Computed values

Compound, Space group, Case, Theory, Remark, ΔE_f [eV/atom], observed
Ta3Ni3Ge2Si, P-6, -, MACE-MPA-0 (machine-learned potential), -, -0.45, -
ScGeSbTe4, R3m, -, r2SCAN, doubtful: it includes the strain energy of another functional's geometry, -0.55, -
Sc2In2As3N, I4/mmm, -, MACE-MPA-0 (machine-learned potential), -, -0.51, -
ScYGaN3, Cm, -, LDA, -, -1.52, -
TaZrC, P3m1, -, revTPSS, -, -0.64, -
ordered W0.5Mo0.5N, C2/m, -, PBE, -, -0.31, -
MgCdZn3S5, R3m, -, RPBE, doubtful: it includes the strain energy of another functional's geometry, -0.85, -
SnSb2Te4, I-4m2, -, PBE, -, -0.08, "SnSb2Te4 (R-3m): formation enthalpy -140.4 kJ/mol (298 K, EMF)"
Cr3NiPb4, P-3m1, -, LAK, doubtful: it includes the strain energy of another functional's geometry, 0.46, -
AlBN2, R3m, -, PET-OMAD-S (machine-learned potential), -, -1.06, -
InGa2As2Bi, P3m1, -, PBEsol, -, -0.12, -
CaPbSn2O6, Pmm2, -, r2SCAN, -, -1.99, -
TeCl2, P42/mnm, -, r2SCAN+D3(BJ), -, -0.37, -
NaLa4FeO8, Cmmm, -, PBE+U, -, -3.14, -
NbWS4, Cm, -, PBE+D3(BJ), -, -1.07, -
Ti3VB4, Pm, -, PBEsol, doubtful: it includes the strain energy of another functional's geometry, -0.88, -
PbTi2NbO6, P4/mmm, -, r2SCAN, -, -2.31, -
Ti2CuZnSi4, P-4m2, -, PBE, doubtful: it includes the strain energy of another functional's geometry, -0.41, -
PbSi5C3Ge3, Cm, -, r2SCAN, -, 0.26, -
YSi2TaO8, I-4, -, MACE-MPA-0 (machine-learned potential), -, -3.05, -
TiWB3, Cmcm, -, PBE, doubtful: it includes the strain energy of another functional's geometry, -0.52, -
ordered Hg0.5Zn0.5S, P3m1, -, PBEsol, doubtful: it includes the strain energy of another functional's geometry, -0.52, -
PbGeCS, P3m1, -, PBEsol+D3(BJ), doubtful: it includes the strain energy of another functional's geometry, 0.41, -
MgHg5S3Se3, P3m1, -, PBE, -, -0.36, -
TaSeS, -, isolated sheet, r2SCAN, doubtful: it includes the strain energy of another functional's geometry, -1.06, -
ordered Sn0.5Ge0.5Se0.5Te0.5, Pmm2, -, r2SCAN, doubtful: it includes the strain energy of another functional's geometry, -0.17, -
TaNbO5, Cmmm, -, r2SCAN+rVV10, -, -2.80, -
MnNiPt2O6, Pbam, -, PBE+U, -, -1.15, -
Cs2BaSnBr2Cl4, I4/mmm, -, rev-vdW-DF2, -, -1.96, -
NiPdIn2, C2/m, -, r2SCAN, -, -0.37, -
LaBi2FeO6, R3, -, WC, doubtful: it includes the strain energy of another functional's geometry, -1.70, -
Cu2SiO4, I-42m, -, r2SCAN+rVV10, not the ground state; doubtful: it includes the strain energy of another functional's geometry, -1.67, -